[transition-state theory on HSE06-D3(BJ)//r²SCAN+rVV10] clean (111) surface of germanium in its 2×2 adatom reconstruction, reaction GeH3C4H9(g) → GeH2C4H9* + H* (dissociative adsorption; GeH2C4H9 goes to the Ge adatom and H to the Ge rest atom) at an adatom and the nearest rest atom (bare Ge and bare Ge), 1.66 nm² supercell (remark: r2SCAN+rVV10 missed its lab check on barriers): base-10 logarithm of the rate constant (s⁻¹) at 300 °C, with the adsorbed state as the initial state = 3.7, base-10 logarithm of the rate constant (s⁻¹) at 400 °C, with the adsorbed state as the initial state = 5.0, base-10 logarithm of the rate constant (s⁻¹) at 500 °C, with the adsorbed state as the initial state = 5.9
[transition-state theory on rev-vdW-DF2//r²SCAN+rVV10] silanol-terminated SiO₂(101) in the α-cristobalite structure, αOH = 4.9 OH/nm² (single silanols only), reaction O-SiHCl2* + O3 → O-SiCl2(OOOH)* (oxidant's insertion; following O-H* + SiHCl3 → O-SiHCl2* + HCl; the grafted Si is bonded to one O of the surface), 1.63 nm² supercell (remark: not checked against measurements; its electronic state is in doubt; one determinant describes ozone poorly): base-10 logarithm of the rate constant (s⁻¹) at 300 °C, with the adsorbed state as the initial state = 9.3, base-10 logarithm of the rate constant (s⁻¹) at 400 °C, with the adsorbed state as the initial state = 9.7